formula; space group; functional; magnitude of the Hf quadrupole coupling constant [MHz]; position of the highest-frequency peak in the hafnium NQR spectrum [MHz]; electric field gradient V_zz at W [×10²¹ V/m²]; quadrupole asymmetry parameter for tungsten
WHf3Ca3N8; R-3m; DFT-r2SCAN; 881; 179; 4.43; 0.00